DFT results

Crystal  Symmetry  Case  Theory  Remark  ab-plane electron-phonon resistivity at room temperature [micro-ohm cm]  c-axis ρe-ph at room temperature [micro-ohm cm]  Electron-phonon coupling parameter  Electronic MFP λe (T = 300 K) [nm]  experiment
MgTi2B6  P6/mmm  lattice fixed to that of MgSc2B6  PBEsol  -  16.06  23.18  0.326  9.186  -
Ti2Nb3  R-3m  lattice fixed to that of Ti2W3  r²SCAN  -  46.30  54.77  1.165  1.651  -
YZn3Al4  P4/mmm  -  r²SCAN  -  9.097  30.99  0.247  18.93  -
ZnAg  P-3m1  -  r²SCAN  -  6.766  4.611  0.358  17.97  ZnAg (phase not stated): resistivity = 6.2 μΩ cm (298 K)
NbTa2C2  R-3m  -  r²SCAN  -  19.56  10.69  0.419  8.736  -
LaMgAg2In2  P-3m1  -  r²SCAN  -  29.66  47.61  0.651  4.682  -
TiVAl2  P4/mmm  -  PBEsol  -  20.06  19.05  0.355  5.888  -
In2AlNSb2  P3m1  under 2 GPa  PBEsol  doubtful: the result may have an error that comes from the set-up or the analysis  106.5  186.4  0.581  4.259  -
YNi2Al  P6_3/mmc  lattice fixed to that of ScNi2Al  r²SCAN  -  13.81  20.96  0.334  7.570  -
Y4Al2O  I4/mmm  lattice fixed to that of Y4In2O  PBEsol  doubtful  128.0  107.0  0.454  3.754  -
VSiSb  P4/nmm  -  r²SCAN  doubtful  18.45  27.99  0.067  25.76  -
Sc3Sb2Se  P-3m1  -  r²SCAN  -  28.37  45.24  0.258  7.767  -